crystal; system; functional; remark; ΔEr (each adsorbed species calculated separately) [eV]
decomposition of surface-bound CH2CHCHCH2 to surface-bound CH2CHCHCH and hydrogen adatom on Rh(111); -; rev-vdW-DF2; not checked against measurements; -0.11
reaction cyclo[CH2CH2CH2CHCH2CH2CHCH]* → cod* + H* on Al/Ir-terminated IrAl(110); cod: 1,5-cyclooctadiene; RPBE//rev-vdW-DF2; not checked against measurements; -0.47